First-principles data

compound  symmetry  case  functional  remark  result
monoclinic hafnia  -  Si_Hf-V_O pair, most favourable atomic arrangement for each defect charge  DD-r2SCAN  the supercell may bias an open shell's anisotropy; not checked against measurements  change in formation energy per unit tensile biaxial strain in the (001) plane for charge state -1 with the Fermi level at the valence band maximum -36 meV/%; strain derivative of the defect formation energy under uniaxial tension along [100], charge state -1, Fermi level at the VBM -101 meV/%
α-Al2O3  R-3c  F on O's site next to a vacancy of Al, in its lowest form at each charge  HSE06 hybrid DFT  the supercell may bias an open shell's anisotropy; not checked against measurements  change in formation energy per unit tensile biaxial strain in the (001) plane for charge state -1 with the Fermi level at the valence band maximum -145 meV/%; strain sensitivity of the defect formation energy under [100] uniaxial tensile stress, signed minimum over orientations (q = -1, Fermi level at VBM) -56 meV/%; max. dE_f/dε over orientations (uniaxial stress ∥ [100], tensile ε > 0, q = -1, E_F = E_VBM) -46 meV/%